PBE+D3(BJ) gives a neutral S-on-Se antisite (site 2 of 3) in Nb2W2S5Se3 (P3m1) (48-atom cell, from the pure elements) a defect formation enthalpy ΔH_f of -0.59 eV.
PBEsol predicts that a 2D sheet of ordered Mo0.25W0.75Te2 has a formation enthalpy of -0.11 eV atom⁻¹.
AM05 predicts that an In atom occupying a Sn lattice site in ZrSnS2Se2 (P3m1) (1 out of 4) (remark: doubtful) has a total spin magnetic moment of the cell of 0.001 Bohr magnetons and a largest on-site spin moment of 0.000 Bohr magnetons.
PBE predicts that SrEuMg4Sb4 (P2/m) has a largest on-site spin moment of 6.826 Bohr magnetons.
PBEsol+U gives a Ga atom occupying a Si lattice site in TiSiO4 (C2) (1 out of 6) a largest on-site spin moment of 0.155 Bohr magnetons.
PBEsol gives a (11-20)-oriented ordered HgS0.5Se0.5 surface (P3m1) (film thickness 6.4 Å) an ionisation energy of 5.61 eV.
PBEsol gives BaLu2Zr (P-6m2) an a of 3.463 Å, a c-axis length of 11.64 Å, a density of 7.950 g cm⁻³, an average nearest-neighbor distance ⟨d_NN⟩ of 3.266 Å and a minimum nearest-neighbour distance of 3.200 Å.
PBEsol gives a Bi atom occupying a Se lattice site in ordered Cd0.5Hg0.5Se0.5Te0.5 (R3m) (1 out of 7) a theoretical electronic gap between occupied and empty levels of 0.000 eV.
PBEsol predicts that a film, in (0001) orientation, of Sb (ca. 15 Å thick) has a vacuum work function of 4.24 eV.
PBEsol gives TiTaSi4 (C2/m) an a of 13.60 Å, a lattice parameter b of 3.531 Å, a c-axis length of 7.173 Å, a density of 6.578 g cm⁻³, an average nearest-neighbor distance ⟨d_NN⟩ of 2.495 Å and a conventional-cell β of 90.06 degrees.
PBEsol predicts that La2FeO2S2 (C2/m) (remark: doubtful: the gap is so narrow that the bands may be inverted) has a direction-averaged hole mass m_h (harmonic mean) of 4.284 m_0.
PBE predicts that NiAgIn4 (I422) has a density of 8.200 g cm⁻³, an average nearest-neighbor distance ⟨d_NN⟩ of 2.856 Å, an Ag–neighbour distance averaged over the 10 closest atoms of 2.868 Å and a Ni–neighbour distance averaged over the 10 closest atoms of 2.868 Å.
r²SCAN predicts that a neutral Na vacancy defect in cubic Na2MoO4 (28-atom supercell) has an average outward breathing displacement of the defect's nearest neighbours of 0.089 Å and a largest atomic shift in the host crystal of 0.129 Å.
r2SCAN+rVV10 gives the neutral K self-interstitial in KAu4Sn2 (I4/mcm) (28-atom supercell) a DOS near E_F (about ±0.4 eV) of 0.317 states/eV per atom.
PBE+D3(BJ) gives a 2D sheet of CeLaTe6 (Amm2) (2 layers thick) (remark: doubtful) a DOS near E_F (about ±0.2 eV) of 0.693 states/eV per atom and a degree of spin polarisation around E_F of 54.68 %.
PW91 predicts that O substituting for N (site 2 of 4) in MgZnSi2N4 (P21) (1 in 16) (remark: doubtful: it includes the strain energy of another functional's geometry) has a ΔE_sub of 0.39 eV.
PBEsol gives TiNbRu2 (Fm-3m) a DOS near E_F (about ±0.4 eV) of 1.108 states/eV per atom.
PBEsol predicts that a (10-10)-oriented NiAs-type ScTe surface (film thickness 3.5 Å) has an average nearest-neighbor distance ⟨d_NN⟩ of 2.881 Å, a slab thickness between the outermost nuclei of 2.212 Å and a minimum nearest-neighbour distance of 2.881 Å.
PBE+D3(BJ) gives Al2GaB3N3P3 (P-62m) an a of 5.495 Å and a c-axis length of 6.575 Å.
PET-OMat-S (machine-learned potential) gives a neutral In vacancy in In2AsP (P-4m2) (32-atom cell, from the pure elements) a defect formation enthalpy ΔH_f of 3.49 eV.
MACE-MPA-0 (machine-learned potential) predicts that a neutral Pd vacancy defect in LiPdGa2 (Fm-3m) (32-site supercell, all Δμ = 0 relative to the elemental phases) has a defect formation enthalpy ΔH_f of 2.04 eV.
PBE predicts that chalcopyrite MgGeP2 has a formation enthalpy of -0.34 eV atom⁻¹.
HSE06@PBE gives ordered Mg0.75Zn0.25O (Cmmm) a theoretical VBM–CBM gap of 5.29 eV.
MACE-MPA-0 (machine-learned potential) gives LiMg2Ag3 (P-3m1) a bulk elastic modulus of 48 GPa.